Simulation summary

At the LDA level, Si3GeSn2 [Imm2] shows a lowest optical phonon frequency at Γ (imaginary shown as negative) of 53.70 1/cm.